Simulation summary

formula	space group	system	functional	remark	substitution energy [eV]
hexagonal zirconium monotelluride	P-6m2	tantalum replacing zirconium (Ta_Zr), 1 in 18	PET-OMAD-S (machine-learned potential)	-	2.27
trigonal Ti10Si7	P-31m	gallium replacing silicon (Ga_Si) (12-fold site), 1 in 14	PET-MAD-S 1.6 (machine-learned potential)	-	0.79
C15 Co2Nb	-	vanadium replacing cobalt, 1 in 16	MACE-MPA-0 (machine-learned potential)	-	-0.21
AlB2-type yttrium diboride	-	tungsten replacing yttrium (W_Y), 1 in 18	r2SCAN+SOC	doubtful: it includes the strain energy of another functional's geometry	0.82
InGa7Te4S4	P3m1	As substituting for Te (site 2 of 4), 1 in 12	LDA	doubtful: it includes the strain energy of another functional's geometry	0.74
monoclinic In4SSe2Te3	Cm	antimony replacing tellurium (Sb_Te) (site 1 of 3), 1 in 9	PET-OMat-S (machine-learned potential)	doubtful: it includes the strain energy of another functional's geometry	0.95
GaAl6P3As4	C2/m	Be substituting for Al (next to 5 As and 1 P), 1 in 18	PBEsol	-	1.09
MgCoCrS4	Imma	Nb substituting for Cr, 1 in 4	SevenNet-l3i5 (machine-learned potential)	-	0.00